First-principles data

With RPBE, we obtain for the (010) surface of CaEu2Ag2 (space group Cmmm) (remark: on the Ca side of (010), next to Ca and Eu) a RPBE energy barrier for N$_{2}$ dissociation from the molecularly adsorbed state of 1.50 eV and a dissociative chemisorption energy of N$_{2}$ with fragments on neighbouring sites at the RPBE level of -2.38 eV.
Calculations on the ordered YGe$_{0.5}$Si$_{0.5}$ (001) surface (space group No. 11) with r2SCAN meta-GGA yield an E$_{vac}$ − E$_{F}$ of 2.40 eV.
With r2SCAN+rVV10, we obtain for the ReTa$_{2}$P (110) surface (space group No. 121) a surface formation energy of 1.51 J/m^2.
Calculations on W$_{12}$In$_{11}$CuO$_{48}$ (space group No. 8) with r2SCAN+U (remark: the magnetic order is undecided) yield a net spin moment of 0.14 Bohr magnetons per atom.
Calculations on Hf$_{4}$Pb$_{2}$O$_{11}$ (space group No. 2) with r2SCAN meta-GGA yield a calculated band-gap energy of 1.57 eV.
Calculations on Pb$_{2}$Hf$_{3}$CN (space group No. 160) with r2SCAN meta-GGA yield an average volume per atom of 19.1 Å^3/atom.
With r2SCAN+rVV10, we obtain for a neutral In vacancy in HgIn2Se2S2 (space group F-43m) (In-rich) a defect formation energy of 3.88 eV.
Calculations on CuCa$_{3}$Ba$_{3}$Sb$_{2}$ (space group No. 189) with r2SCAN meta-GGA yield a net spin moment of 0.00 Bohr magnetons per atom.